compound; system; theory; ground-state partial charge on hafnium from Bader analysis [e]; Δq_Bader(Hf) relative to the pristine bulk [e]
m-HfO2; interstitial H next to a native O interstitial, charge -1, atom: Hf with 8 O at 2.05 to 2.30 Å, 2.2 Å from the defect; r2SCAN; 2.65; 0.00